We ran PBE+D3(BJ) on a two-dimensional (2D) nanosheet of 2H-tin disulfide (layer count 2) and found that its ionization potential is 6.73 eV. In the lab, SnS2 (P-3m1) shows an ionisation energy of 6.44 eV (single crystal, 300 K, slight surface contamination, possible band bending, XPS).
We ran DFT (PBEsol) on a two-dimensional (2D) nanosheet of SnSeO4 and found that its ionization potential is 7.89 eV.